DFT results

With r²SCAN+rVV10, we obtain for the P-6m2 MoP(10-10)/P21/c LaVO4(010) interface (remark: this method failed a lab check: work of separation) a separation work of 0.617 J/m². With r²SCAN+rVV10, we obtain for Fm-3m SrF2(110) on I-42d AgInS2(110) a separation work of 0.734 J/m², a minimum distance across the interface d_min of 2.13 Å and an interface dipole of -1.80 eV. Calculations on the P-6m2 MoP(0001)/P6/mmm LaZn5(0001) interface with r²SCAN+rVV10 yield a separation work of 4.09 J/m², a minimum distance across the interface d_min of 2.66 Å and a contact potential of -0.449 eV. With r²SCAN+rVV10, we obtain for the C2/m Ni3Sn4(001)/Pnma Sb2Se3(100) interface (remark: this method failed a lab check: work of separation) a separation work of 0.710 J/m².